Computed values

Calculations on monoclinic CaB$_{2}$O$_{4}$ (calcium metaborate) [P2$_{1}$/c] with DD-r2SCANH yield a theoretical VBM–CBM gap of 10.39 eV. With r2SCAN+rVV10, we obtain for a (112)-oriented surface of monoclinic Sr$_{3}$C$_{4}$Te [C2/m] an E$_{surf}$ of 0.45 J/m2. Calculations on tetragonal TaVO$_{5}$ [P4/n] with HSE06 yield a theoretical VBM–CBM gap of 3.32 eV. With r2SCAN+rVV10, we obtain for rhombohedral TiCu$_{4}$As$_{2}$P$_{2}$ [R-3m] a D$_{calc}$ of 6.08 g/cm³, a decomposition energy (negative if stable) of 40 meV per atom and a density of states at the Fermi energy of 0.28 per eV per atom. With BEEF-vdW, we obtain for orthorhombic CoZnB [Cmcm] (compare: mixture) an energy of formation ΔE$_{f}$ at the BEEF-vdW level of -0.137 eV atom⁻¹, a σ(ΔE$_{f}$) over the BEEF-vdW ensemble of 0.081 eV atom⁻¹, an ensemble uncertainty of the reaction energy for formation from the competing phases of 13 meV per atom and a fraction of the ensemble in which it is lower in energy than the mixture of competing phases of 0.00 %. With r2SCAN, we obtain for tetragonal Hf$_{3}$GeO$_{8}$ [I-42m] a heat of formation of -3.30 eV atom⁻¹. With r2SCAN+rVV10, we obtain for Co2FeRuS5 [I-4] a volume of 15.7 Å³/atom. Calculations on Ti2Se3 [R-3] with r2SCAN yield a magnetization M of 0.00 μB per atom. With r2SCAN, we obtain for tetragonal Ba$_{2}$TiO$_{4}$ (barium orthotitanate) [I4/mmm] a r2SCAN-calculated ε$_{inf}$ of 4.75. Calculations on monoclinic Fe$_{2}$V$_{2}$O$_{7}$ [C2/c] with r2SCAN+U yield a volume of 13.6 Å³/atom. Calculations on orthorhombic InNbTe$_{3}$ [Amm2] with r2SCAN+rVV10 (remark: the magnetic order is undecided) yield a maximum magnetic moment on an individual atom of 0.59 Bohr magnetons, a saturation magnetisation μ_0M_s of 0.00 T, an absolute spin polarisation at the Fermi level of 8 % and a min(E$_{non}$-FM) − E$_{FM}$ of -1 meV per magnetic atom. With r2SCAN, we obtain for Pd2ScO4 [I41/a] a magnetization M of 0.00 μB per atom. With HSE06, we obtain for triclinic Cs$_{4}$NaPbNS$_{3}$ [P-1] a volume of 36.5 Å³/atom. Calculations on hexagonal LaSc$_{2}$Ge$_{3}$ [P6$_{3}$/mmc] with r2SCAN yield a heat of formation of -0.76 eV atom⁻¹. Calculations on a (0001)-oriented surface of trigonal KNa$_{2}$Sb [P-3m1] with r2SCAN yield an E$_{surf}$ of 0.15 J/m2. With HSE06 with spin-orbit coupling, we obtain for cubic Hg$_{3}$(BH$_{4}$)$_{2}$Te$_{2}$ [I2$_{1}$3] a ΔE$_{g}$ (smallest vertical gap minus band gap, HSE06 with SOC) of 0.03 eV and a decrease in the HSE06 bandgap on including SOC of 0.16 eV.